Computed values

Formula; Symmetry; System; Method; Remark; Result; experiment
chlorinated monoclinic HfO2(-111), with 2.3 terminal Cl and 6.9 bridging Cl per nm²; -; one impact of a neutral 25 eV Ar atom, incident along the normal, aimed at a point 0.1 Å from the highest Hf atom, on a line that passes 0.10 Å from Hf at the top and 1.27 Å from O 1.5 Å below the top, slab at 0 K; r²SCAN molecular dynamics; "not checked against measurements; one trajectory, not a mean"; "kinetic energy retained by the reflected argon 9.22 eV; final-to-initial energy ratio of scattered Ar 36.9 %; final polar angle of the scattered Ar atom relative to the surface normal 14 °; angular deflection of the scattered argon from its initial direction 166 °"; -
InGaZnO₄ in the amorphous phase; -; "Zn atom (bonded to 4 O; 4.00 Å from the defect) at an O vacancy holding two H (charge +2; as one H on metal and a hydroxyl; the missing O was bonded to 2 In, 1 Ga and 1 Zn; nearest metals In at 2.0 Å, Zn at 2.1 Å, Ga at 2.3 Å, In at 2.8 Å and Zn at 3.2 Å)"; LAK on r²SCAN geometries; "such values missed their lab check; a learned potential made the glass; the sign means little, as η is near 1"; ⁶⁷Zn NMR quadrupolar coupling parameter C_Q -18.2 MHz; -
loss of one H atom from adsorbed CH₃CH(CH₃)NCHCHNH to the Ni/Si-terminated NiSi(111) surface, leaving CH₃CH(CH₃)NCHCHN* and H*; -; -; RPBE//rev-vdW-DF2; the surface itself rearranges; activation barrier relative to the adsorbed reactant 1.11 eV; -
Ir; #225; unsupported 0.22-nm-thick nanosheet with (111) faces, made, thickness 1 ML, temperature 300 K, current direction [12̄1]; RPBE on rescaled r²SCAN geometries; "not checked against measurements; the relaxation wasn't fully converged"; "Sharvin conductance per unit width with E_F shifted by -0.2 eV 9.73 G₀/nm; Sharvin conductance per unit width with E_F shifted by -0.1 eV 9.70 G₀/nm; Sharvin conductance per unit width with E_F shifted by +0.1 eV 8.99 G₀/nm; Sharvin conductance per unit width with E_F shifted by +0.2 eV 8.48 G₀/nm"; -
layer of adsorbed C₆H₆ on Si/Ti-terminated C54-phase TiSi₂(131) (lattice parameters a < b < c); -; lateral cell area: 1.84 nm²; rev-vdW-DF2; -; "Φ(θ = 0.5 nm⁻²) 4.03 eV; average Bader charge per adsorbate at a coverage of 0.5 nm⁻² -0.34 e; Φ(θ = 1.1 nm⁻²) 3.79 eV; average Bader charge per adsorbate at a coverage of 1.1 nm⁻² -0.37 e; Φ(θ = 1.6 nm⁻²) 3.62 eV; average Bader charge per adsorbate at a coverage of 1.6 nm⁻² -0.29 e"; -
4H-SiC; -; substitutional F on the C site (F_C), 4H polytype, charge state -1, point group Cs; r2SCAN meta-GGA; -; "d(F–Si) at the defect 1.627 Å; total spin magnetic moment 0 μ_B"; -
fluorine interstitial defect in amorphous In-Ga-Zn oxide of metal composition In:Ga:Zn = 3:1:1; -; charge state -1, F⁻ ion bound to In (2.23 Å), In (2.34 Å) and In (2.53 Å); r2SCAN meta-GGA; a learned potential made the glass; "highest local vibrational mode frequency of the defect (harmonic, frozen host) 297 1/cm; Bader charge of that F -0.80 e"; -
wurtzite GaN; P63mc; Mg on Ga's site; HSE06 hybrid DFT; "may be too deep; the host's gap may be too narrow; not checked against measurements"; "acceptor level (1-/0) above E_v 0.33 eV; acceptor level (1-/0) below E_c 2.88 eV"; GaN (P63mc): defect level above the valence band = 0.16 eV (for Mg, acceptor, Mg on Ga site), defect level below the conduction band = 0.355 eV (for Mg, trap from generic Mg-related defect, not the shallow acceptor)